Simulation summary

formula	system	method	remark	result
amorphous Ga-Zn oxide (Ga:Zn = 5:1)	O atom (bonded to 2 Ga and 1 Zn at 1.83 to 2.11 Å), defect-free, quenched sample 3	HSE06 on r²SCAN geometries	such values missed their lab check; a learned potential made the glass	NQCC C_Q for ¹⁷O 4.83 MHz
a-InGaO (In:Ga = 1:1)	O atom (bonded to 2 In and 1 Ga; 3.36 Å from the defect) at an O vacancy (charge 0; the missing O was bonded to 3 In and 1 Ga; nearest metals In at 1.6 Å, In at 2.0 Å, Ga at 2.4 Å, In at 2.4 Å and In at 3.7 Å)	r²SCAN	such values missed their lab check; a learned potential made the glass	NQCC C_Q for ¹⁷O 4.92 MHz; electric field gradient asymmetry parameter 0.19
a-InZnO (In:Zn = 5:1)	O atom (bonded to 4 In; to 3 In without the defect; 2.33 Å from the defect) at an O vacancy with one H 3.7 Å away (charge -1; as H on metal; the missing O was bonded to 3 In; the metals nearest to the vacant site are In at 1.9 Å, In at 2.0 Å, In at 2.4 Å, In at 2.7 Å and Zn at 4.0 Å)	r²SCAN	such values missed their lab check; a learned potential made the glass; the structure isn't a minimum in HSE06; it may ionize in a larger cell; metals trap two of the electrons, and in HSE06 such forms are almost never as stable as charge +1; the sign means little, as η is near 1	NQCC C_Q for ¹⁷O 2.63 MHz; electric field gradient asymmetry parameter 0.91
In-Ga-Zn oxide (amorphous, 1:4:1 metal atomic ratio)	O atom (bonded to 1 In and 2 Ga at 1.82 to 2.17 Å), pristine, quenched model 5	r²SCAN	such values missed their lab check; a learned potential made the glass	NQCC C_Q for ¹⁷O 5.40 MHz; electric field gradient asymmetry parameter 0.08
In-Ga-Zn oxide (amorphous, 10:1:1 metal atomic ratio)	O atom (bonded to 4 In; to 3 In without the defect; 3.73 Å from the defect) at two interstitial H from a split H2 (charge 0; as one H on metal and a hydroxyl; the metals nearest to either H are In at 1.9 Å, In at 2.0 Å, In at 2.5 Å, In at 2.6 Å and In at 2.7 Å)	HSE06 on r²SCAN geometries	such values missed their lab check; a learned potential made the glass	NQCC C_Q for ¹⁷O 3.51 MHz
amorphous In-Zn oxide (In:Zn = 2:1)	O atom (bonded to 1 In and 3 Zn at 1.94 to 2.24 Å), defect-free, quenched sample 4	HSE06 on r²SCAN geometries	such values missed their lab check; a learned potential made the glass; the sign means little, as η is near 1	NQCC C_Q for ¹⁷O -2.53 MHz
a-InGaO (In:Ga = 1:2)	O atom (bonded to 1 In and 3 Ga; 3.99 Å from the defect) at an O vacancy holding one H (charge +1; as H on metal; the missing O was bonded to 1 In and 2 Ga; nearest metals Ga at 1.8 Å, Ga at 1.9 Å, In at 2.1 Å, Ga at 3.0 Å and Ga at 3.3 Å)	r²SCAN	such values missed their lab check; a learned potential made the glass	NQCC C_Q for ¹⁷O 2.35 MHz; electric field gradient asymmetry parameter 0.38
Ga2O3 with an amorphous structure	O atom (bonded to 3 Ga; 3.24 Å from the defect) at an O vacancy (charge 0; the missing O was bonded to 3 Ga; nearest metals Ga at 1.4 Å, Ga at 1.5 Å, Ga at 2.8 Å, Ga at 3.2 Å and Ga at 3.3 Å)	HSE06 on r²SCAN geometries	such values missed their lab check; a learned potential made the glass	NQCC C_Q for ¹⁷O 6.80 MHz
amorphous In-Ga oxide (In:Ga = 3:1)	O atom (bonded to 3 In and 1 Ga at 2.07 to 2.39 Å), defect-free, quenched sample 5	HSE06 on r²SCAN geometries	such values missed their lab check; a learned potential made the glass; the sign means little, as η is near 1	NQCC C_Q for ¹⁷O 1.29 MHz
a-GaZnO (Ga:Zn = 1:5)	O atom (bonded to 4 Zn; 3.09 Å from the defect) at interstitial H (charge -1; as a hydroxyl; nearest metals Zn at 2.4 Å, Zn at 2.6 Å, Zn at 2.7 Å, Zn at 2.7 Å and Zn at 2.7 Å)	r²SCAN	such values missed their lab check; a learned potential made the glass; metals trap two of the electrons, and in HSE06 such forms are almost never as stable as charge +1; includes a lasting rearrangement of the glass	NQCC C_Q for ¹⁷O -2.41 MHz; electric field gradient asymmetry parameter 0.14
amorphous In-Ga-Zn oxide (In:Ga:Zn = 3:1:1)	O atom (bonded to 1 In and 2 Ga; 3.78 Å from the defect) at interstitial H (charge -1; as a hydroxyl; nearest metals Ga at 2.4 Å, In at 2.5 Å, In at 2.6 Å, Ga at 2.9 Å and In at 3.1 Å)	r²SCAN	such values missed their lab check; a learned potential made the glass; it may ionize in a larger cell; metals trap two of the electrons, and in HSE06 such forms are almost never as stable as charge +1; includes a lasting rearrangement of the glass	NQCC C_Q for ¹⁷O 5.22 MHz; electric field gradient asymmetry parameter 0.44
In-Ga-Zn oxide (amorphous, 1:2:1 metal atomic ratio)	O atom (bonded to 2 In, 1 Ga and 1 Zn; 2.75 Å from the defect) at an O vacancy holding one H (charge +1; as H on metal; the missing O was bonded to 1 In and 2 Zn; nearest metals Zn at 1.9 Å, In at 1.9 Å, Zn at 1.9 Å, Ga at 3.5 Å and Ga at 3.7 Å)	HSE06 on r²SCAN geometries	such values missed their lab check; a learned potential made the glass; includes a lasting rearrangement of the glass	NQCC C_Q for ¹⁷O -1.76 MHz
a-InZnO (In:Zn = 1:2)	O atom (bonded to 1 In and 3 Zn; 3.15 Å from the defect) at an O vacancy (charge 0; the missing O was bonded to 4 Zn; nearest metals Zn at 1.6 Å, Zn at 1.7 Å, Zn at 1.8 Å, Zn at 2.4 Å and Zn at 3.4 Å)	r²SCAN	such values missed their lab check; a learned potential made the glass; the sign means little, as η is near 1	NQCC C_Q for ¹⁷O 1.41 MHz; electric field gradient asymmetry parameter 0.98
In-Ga-Zn oxide (amorphous, 3:2:1 metal atomic ratio)	O atom (bonded to 3 In and 1 Ga; 2.82 Å from the defect) at an O vacancy (charge +2; the missing O was bonded to 4 In; nearest metals In at 2.3 Å, In at 2.4 Å, In at 2.6 Å, In at 2.7 Å and Ga at 3.3 Å)	HSE06 on r²SCAN geometries	such values missed their lab check; a learned potential made the glass; the structure isn't a minimum in HSE06	NQCC C_Q for ¹⁷O 2.17 MHz
amorphous In-Ga-Zn oxide (In:Ga:Zn = 1:3:6)	O atom (neighbours Ga at 1.82 Å (which has 4 O), Zn at 1.92 Å (4 O), In at 2.15 Å (5 O); 2.73 Å from the defect) at an O vacancy with one H 2.3 Å away (charge -1; as H on metal; the missing O was bonded to 1 Ga and 3 Zn; the metals nearest to the vacant site are Ga at 1.5 Å, Zn at 1.7 Å, Zn at 1.7 Å, Zn at 2.6 Å and In at 3.4 Å)	LAK on r²SCAN geometries	such values missed their lab check; a learned potential made the glass; metals trap two of the electrons, and in HSE06 such forms are almost never as stable as charge +1	NQCC C_Q for ¹⁷O 4.07 MHz; electric field gradient asymmetry parameter 0.23
In-Ga-Zn oxide (amorphous, 4:1:1 metal atomic ratio)	O atom (bonded to 2 In, 1 Ga and 1 Zn; 3.11 Å from the defect) at interstitial H (charge +1; as a hydroxyl; nearest metals Ga at 2.7 Å, Ga at 2.7 Å, In at 2.8 Å, In at 2.8 Å and In at 3.0 Å)	HSE06 on r²SCAN geometries	such values missed their lab check; a learned potential made the glass	NQCC C_Q for ¹⁷O 2.66 MHz